{"compound": "CrNbF6", "space_group": "P4/mmm", "method": "DFT-LDA", "density of states within about 0.4 eV of the Fermi level [states/eV per atom]": 0.455, "spin polarisation near the Fermi level [%]": -3.73, "largest spin moment on one atom [μB]": 3.069}
{"compound": "HfTi4C2N3", "space_group": "C2/m", "system": "V_N^{×} (next to 1 Hf and 5 Ti), 30-atom cell", "method": "hybrid DFT (HSE06)", "density of states within about 0.4 eV of the Fermi level [states/eV per atom]": 0.257}
{"compound": "Rb2RuCl4Br2", "space_group": "I4/mmm", "method": "DFT (r2SCAN)", "remark": "doubtful: the run may have ended in a false, metastable or unconverged electronic or spin state", "density of states within about 0.4 eV of the Fermi level [states/eV per atom]": 0.340, "spin polarisation near the Fermi level [%]": -99.35}
{"compound": "Cu5Zn2Al", "system": "thin film exposing the (100) face, about 7 Å thick ({110} on the underlying tetragonal axes), with Sn for the outermost Al", "method": "DFT (PBEsol)", "mean distance to the nearest neighbour [Å]": 2.498, "height between the outermost atoms [Å]": 6.612, "distance from a replaced site to the nearest atom of the rest of the film [Å]": 2.718}
{"compound": "Ba2Au3SnSb4", "space_group": "C222", "system": "Y_Ba, 1 in 6", "method": "AM05", "remark": "doubtful: it includes the strain energy of another functional's geometry", "substitution energy [eV]": 1.24}
{"compound": "Mn3Fe2Ge3", "space_group": "Fmmm", "method": "rVV10", "density of states within about 0.4 eV of the Fermi level [states/eV per atom]": 0.839, "spin polarisation near the Fermi level [%]": -9.39, "shear modulus (Hill average) [GPa]": 96.97, "Young's modulus (Hill average) [GPa]": 248.6, "highest zone-centre vibration of the computed cell [cm⁻¹]": 306.7, "largest spin moment on one atom [μB]": 2.266}
{"compound": "In2Te(0001) surface", "space_group": "P-3m1", "system": "5.5 Å film", "method": "WC", "ionization energy [eV]": 4.19}
{"compound": "ordered In0.5Ga0.5Se", "space_group": "P3m1", "system": "two-dimensional structure, 3 layers", "method": "r²SCAN+D3(BJ)", "calculated band gap [eV]": 1.31}
{"compound": "Cd4ZnS4Se(010) surface", "space_group": "Imm2", "system": "8.1 Å film", "method": "HISS+SOC", "ionization energy [eV]": 6.67}
{"compound": "Ca2Zn4Ga3Si", "space_group": "P-4m2", "system": "Ag substituting for Zn (site 3 of 3), 1 in 12", "method": "hybrid DFT (HSE06)", "substitution energy [eV]": 0.19}
{"compound": "Nb3Te", "space_group": "Pm-3n", "method": "DFT (r2SCAN)", "formation energy [eV/atom]": -0.23}
{"compound": "Fe3Ir(0001) surface", "space_group": "R-3m", "system": "3.4 Å film", "method": "hybrid DFT (HSE06)", "net magnetic moment [μB/atom]": 2.50}
{"compound": "Ga4Al3As6Sb", "space_group": "R3m", "system": "Si_Ga (site 1 of 4), 1 in 12", "method": "DFT (r2SCAN)", "lattice constant a [Å]": 4.066, "lattice constant c [Å]": 69.41, "mean distance from the doped site to its 4 nearest neighbours [Å]": 2.408, "change in volume per atom [%]": 0.059}
{"compound": "In2Ga3PAs4", "space_group": "Imm2", "method": "DFT (PBEsol)", "remark": "without LO-TO splitting", "highest zone-center phonon frequency [cm-1]": 322}
{"compound": "ordered ZnS0.6Te0.4", "space_group": "R3m", "system": "Bi_S (site 3 of 3), 1 in 12", "method": "r²SCAN+D3(BJ)", "substitution energy [eV]": 3.26}
{"compound": "Mg3Cd3S4Te2", "space_group": "Cm", "system": "In_Mg (site 1 of 3), 1 in 9", "method": "DFT (r2SCAN)", "lattice constant a [Å]": 15.72, "lattice constant b [Å]": 4.288, "lattice constant c [Å]": 10.16, "mean distance from the doped site to its 4 nearest neighbours [Å]": 2.745, "change in volume per atom [%]": 1.418}
{"compound": "CsTeSe3(001) surface", "space_group": "P21/c", "system": "19.6 Å film", "method": "hybrid DFT (HSE06)", "calculated smallest direct gap [eV]": 1.547}
{"compound": "Zr8OsRu", "space_group": "P-1", "method": "r²SCAN+SOC", "remark": "doubtful: it includes the strain energy of another functional's geometry", "formation energy [eV/atom]": -0.27}
{"compound": "α-TeO2", "space_group": "P41212", "system": "Mn_Te, 1 in 16", "method": "r²SCAN+rVV10", "net spin moment of the cell [μB]": 3, "largest spin moment on one atom [μB]": 2.418}
{"compound": "ordered Si0.5Ge0.375Sn0.125", "space_group": "Amm2", "system": "V_Si^{×} (next to 2 Ge, 1 Si and 1 Sn), 32-atom cell, from the pure elements", "method": "GAM", "remark": "doubtful: it includes the strain energy of another functional's geometry", "formation energy [eV]": 0.88}
{"compound": "CuSbS2", "space_group": "C2/c", "method": "DFT-LDA", "calculated band gap [eV]": 0.00, "lab value": "CuSbS2 (Pnma): band gap = 1.5 eV (direct, p-type)"}
{"compound": "hcp Ba(10-10) surface", "space_group": "P63/mmc", "system": "15.0 Å film", "method": "DFT (PBEsol)", "surface energy [J/m2]": 0.39}
{"compound": "In2Al3As3Sb2", "space_group": "Imm2", "system": "V_As^{×} (site 1 of 3), 50-atom cell, from the pure elements", "method": "SevenNet-l3i5 (machine-learned potential)", "formation energy [eV]": 2.00}
{"compound": "Ruddlesden-Popper Ba2ZrO4", "space_group": "I4/mmm", "system": "As_O (next to 2 Zr), 1 in 20", "method": "TASK", "remark": "doubtful: the cells may be in different spin or electronic states, so their differences needn't come from the stated change", "calculated widest gap near the Fermi level [eV]": 1.977, "calculated gap between filled and empty levels [eV]": 1.072}